{"compound": "LiAg₃TiSe₃S", "space_group": "R3m, #160", "method": "PBEsol+U", "remark": "doubtful: the cell and its end members may not have kept one structure", "ΔH_mix relative to LiAg₃TiSe₄ (P-43m) and LiAg₃TiS₄ (P-43m) [meV/atom]": -1.34}